Pu3BiH3 (Pm-3n) by r2SCAN meta-GGA => Pu–H nearest-neighbor distance 2.25 angstrom, Pu–Bi nearest-neighbor distance 3.57 angstrom
rhombohedral Tl2NpW3O12 (R-3m) by HSE06 hybrid DFT => calculated VBM–CBM gap 2.25 eV